Computed values

r2SCAN+rVV10//rev-vdW-DF2 predicts that the reaction HfI* + H* → Hf* + HI* on Si-terminated HfSi(210) (axes b < c < a) (remark: this method puts whole depositions too far uphill) has a reaction energy (each species adsorbed separately) of 2.54 eV.
r2SCAN+rVV10 gives tetragonal (P42/nmc) Hf₀.₅Zr₀.₅O₂:Fe with Fe at a cation-site fraction of 12.5% and compensating V_O at an O-site fraction of 3.12% (σ = 0, single SQS configuration, Hf₁₄Zr₁₄Fe₄O₆₂) (remark: the tetragonal cell is distorted, and is tetragonal only on average) a volume per cation site of 33.00 Å³ and a net spin moment of the cell (from a start with parallel spins) of 20 μB.
r2SCAN+rVV10 predicts that the reaction O-H* + MoO2Cl2 → O-MoO2Cl* + HCl at a full inhibitor layer of tris(dimethylamino)(methyl)silane (bound by SiMe(NMe2)3 + H* → SiC5H15N2* + C2H7N; 1.8 per nm²), less one molecule per cell, on a-Al₂O₃ with an OH site density of 7.2 sites/nm² (1.11 nm² supercell) (remark: not checked against measurements; one patch of a glass that a learned potential made; other bonds change too; the slab has a lower form) has a transition-state energy (relative to the separated reactants) of -0.98 eV, an activation barrier (from the adsorbed state) of 0.55 eV, a reaction energy (from the separated reactants to the adsorbed products) of -1.51 eV and a reaction energy (from the separated reactants to the separated products) of -0.78 eV.
r²SCAN gives an O vacancy with added H near the interface of amorphous HfO2 on amorphous SiO2 (1.2 Å into the amorphous HfO2 from interface 1) (remark: one site in one model; the passivant doesn't stay bonded at the defect; includes a wider rearrangement of the stack; the same calculation in HSE06 missed its lab check) a transition level above valence band of amorphous HfO2 (+3/+1) of 2.24 eV.
ωB97M-V/SMD//B3LYP-D4 predicts that aq. Br₂ oxidation of Ga(OH)₂(H₂O)-AsH₂ (Ga-As bond, GaAs cluster model) (explicit solvation by 3 extra waters, 1 molar etchant, oxidation in more than one elementary step) (remark: this method missed its lab check; includes the metal's uptake of water; the metal may hold too few waters) has a Gibbs energy of the reactant complex relative to the separated reactants (25 °C) of 11.3 kJ/mol, a Gibbs energy of the first intermediate relative to the separated reactants (with the bond whole and no new group other than water on the metal after the oxidant has split, 25 °C) of -129.5 kJ/mol, a Gibbs energy of the second intermediate relative to the separated reactants (with the bond whole and no new group other than water on the metal after the oxidant has split, 25 °C) of -152.9 kJ/mol, a Gibbs energy of the third transition state relative to the separated reactants (Ga-Br forms, Ga-As breaks and As-Br breaks, 25 °C) of -143.9 kJ/mol and a Gibbs energy of the product complex relative to the separated reactants (25 °C) of -229.6 kJ/mol.
transition-state theory on r2SCAN+rVV10 gives bis(ethylcyclopentadienyl)ruthenium adsorbed on a full inhibitor layer of acetylacetone (enol) (bound by Hacac + OH* → C5H7O2* + H2O; 2.8 per nm²), less one molecule per cell, on Cu₂O(100) with 5.6×10¹⁴ cm⁻² bridging OH (copper native oxide model) (1.43 nm² supercell) (remark: not checked against measurements; with estimated vibrations) a Arrhenius activation energy of molecular desorption (250 °C) of 0.81 eV, a log10 of the prefactor of molecular desorption in s⁻¹ (250 °C) of 18.2, a log10 of the rate constant of molecular desorption in s⁻¹ (150 °C) of 8.5, a log10 of the rate constant of molecular desorption in s⁻¹ (250 °C) of 10.4 and a log10 of the rate constant of molecular desorption in s⁻¹ (350 °C) of 11.7.
LAK + Boltzmann transport with a constant relaxation time gives Heusler AlHfPd₂ (DFT-r2SCAN optimised crystal structure) (remark: the same calculation in r2SCAN missed its lab check on Hall coefficients for a constant mean free path; the lattice has imaginary phonons at 295 K in one or more functionals) an ordinary weak-field Hall coefficient at 295 K (negative if electron-like) of 0.672 ×10⁻¹⁰ m³/C.
HSE predicts that Scᵢ in diamond cubic Si [Fd3̄m] (total magnetic moment 1 μB for q = +2 and 2 μB for q = +1) (remark: the spin is unsure; such barriers missed their lab check, and real ones can be far lower) has a Marcus capture barrier (electron capture at charge +2) of 1.16 eV and a Marcus capture barrier (hole capture at charge +1) of 1.01 eV.
r2SCAN+rVV10 gives tetragonal (P42/nmc) Hf0.75Zr0.25O2 with uncompensated vacancies on 4.69% of the O sites (stress-free, one quasi-random Hf24Zr8O61 cell) a volume per cation site of 32.90 Å³.
r2SCAN+rVV10 predicts that fluorinated bixbyite In₂O₃(111) with a bridging F density of 3.4 nm⁻², after 2-for-1 replacement of 3.4 O nm⁻² by F (1.78 nm² surface cell) (remark: a rebuilt layer, which a real surface needn't reach) has a highest occupied level of the slab (relative to vacuum) of -7.53 eV and a lowest unoccupied level of the slab (relative to vacuum) of -5.74 eV.
RPBE predicts that a single W adatom on one layer of pseudomorphic Au on Ru(0001) (remark: the same calculation in r2SCAN+rVV10 missed its lab check on metal adatoms; a lower site may have been missed; the adatom is metastable, as it's lower once it enters or rearranges the surface; functionals disagree on its spin; the added element's arrangement is assumed) has an adsorption energy from the free atom (negative if bound) of -2.749 eV.
r²SCAN gives an O atom (bonded to 1 In, 1 Ga and 2 Zn; 3.78 Å from the defect) at an O vacancy holding one H (charge +1; as H on metal; the missing O was bonded to 2 In, 1 Ga and 1 Zn; nearest metals Zn at 2.1 Å, Ga at 2.2 Å, In at 2.6 Å, In at 2.7 Å and Ga at 3.3 Å) in low-density amorphous InGaZnO₄ (4.75 g/cm³) (remark: not checked against measurements; a learned potential made the glass; without the cell's charged background, about 0.2 eV higher per unit of positive charge; with the core hole its sign may differ) an initial-state O 1s binding-energy shift (relative to its element's mean in the defect-free film) of 0.10 eV and an initial-state O 1s binding-energy shift (relative to the same atom without the defect) of 0.07 eV.